First-principles data

tetragonal Au$_2$ZnGeSe$_4$ (space group I$\bar{4}$2m) | r²SCAN | lowest optical phonon at the zone centre (negative if imaginary): -37.92 cm⁻¹